First-principles data

| compound | theory | remark | result |
|---|---|---|---|
| carbon-depositing step CCO* → CO* + C* on the (10-11) face of ruthenium | harmonic transition-state theory on r²SCAN+rVV10//rev-vdW-DF2 | the same calculation in rev-vdW-DF2 missed its lab check on barriers | log10 of the forward rate constant in s⁻¹ (200 °C) 8.6; log10 of the forward rate constant in s⁻¹ (300 °C) 9.3; log10 of the forward rate constant in s⁻¹ (400 °C) 9.8; log10 of the backward rate constant in s⁻¹ (300 °C, per site at unit coverages) -0.9 |
| reaction MoCp(CO)(NO)* → MoCp(CO)* + NO* on Mo(110) | harmonic transition-state theory on rev-vdW-DF2 | this method missed its lab check on barriers; an earlier saddle may be higher | log10 of the forward rate constant in s⁻¹ (200 °C) 3.5; log10 of the forward rate constant in s⁻¹ (300 °C) 5.2; log10 of the forward rate constant in s⁻¹ (400 °C) 6.4 |